abstraction reaction Ga(C2H5)3 + OH → Ga(C2H4)(C2H5)2 + H2O in the gas phase
functional: r2SCAN-D4//ωB97X-D3(BJ)
reaction enthalpy at 298 K: -124.3 kJ/mol

vapor-phase conversion of SiH3N(CH3)2 and Al(C2H5)3 into SiH2(CH2CH3)(N(CH3)2) and AlH(C2H5)2 via exchange of ligands
functional: PW6B95-D3(BJ)//ωB97X-D3(BJ)
remark: not checked against measurements
reaction enthalpy at 298 K: -10.4 kJ/mol

gas-phase reaction Si(CH3)3(NHSi(CH3)3) + cyclo[OSiH2OSiH2] → Si(CH3)3(NHSiH2OSiH2OSi(CH3)3), second reactant: a molecular model of a siloxane ring of two Si; surface modeled: silica
functional: ωB97M-V//ωB97X-D3(BJ)
remark: not checked against measurements
reaction enthalpy at 298 K: -160.7 kJ/mol
Gibbs energy of reaction at 100 °C and 1 bar: -101.9 kJ/mol
Gibbs energy of reaction at 200 °C and 1 bar: -84.5 kJ/mol
Gibbs energy of reaction at 300 °C and 1 bar: -67.0 kJ/mol
Gibbs energy of reaction at 400 °C and 1 bar: -49.4 kJ/mol

gas-phase reaction Pt(Me-amd)2 + H2O → Pt(OH)(Me-amd) + HMe-amd, Me-amd: N,N'-dimethylacetamidinato
functional: ωB97M-V//PBE0-D3(BJ)
remark: not checked against measurements
reaction enthalpy at 298 K: 146.3 kJ/mol
Gibbs energy of reaction at 298 K and 1 bar: 133 kJ/mol
Gibbs energy of reaction at 500 K and 1 bar: 121 kJ/mol
Gibbs energy of reaction at 700 K and 1 bar: 108 kJ/mol

gas-phase reaction Mo(N(CH3)2)4 → Mo(N(CH3)2)3 + N(CH3)2
functional: CCSD(T)//PBE0-D3(BJ)
remark: not checked against measurements
reaction enthalpy at 298 K: 302.1 kJ/mol

gas-phase reaction GaH2(hmds) → GaH + SiMe3(NHSiMe3), hmds: bis(trimethylsilyl)amido
functional: ωB97M(2)//PBE0-D3(BJ)
remark: not checked against measurements
reaction enthalpy at 298 K: 118.7 kJ/mol

abstraction reaction SiH2I2 + OH → SiHI2 + H2O in the gas phase
functional: ωB97M-V//ωB97X-D3(BJ)
reaction enthalpy at 298 K: -122.9 kJ/mol
Gibbs energy of reaction at 100 °C and 1 bar: -128.2 kJ/mol
Gibbs energy of reaction at 200 °C and 1 bar: -129.5 kJ/mol
Gibbs energy of reaction at 300 °C and 1 bar: -130.7 kJ/mol
Gibbs energy of reaction at 400 °C and 1 bar: -131.9 kJ/mol

gas-phase reaction Mg(OtBu)2 + H2O → Mg(OH)(OtBu) + tBuOH
functional: r2SCAN-D4//PBE0-D3(BJ)
remark: not checked against measurements
reaction enthalpy at 298 K: 1.2 kJ/mol